We ran DFT (r2SCAN) on ZrN (Fm-3m) (under a constant hydrostatic tension of 2 GPa, in tension along [100], other stresses relaxed, stress and strain counted from the hydrostatic state) (remark: not checked against measurements; approximate; only a few wavevectors were tested) and found that its true stress at the first instability (by a soft phonon) is 27.0 GPa and its engineering tensile strain at the first instability is 9.5 %.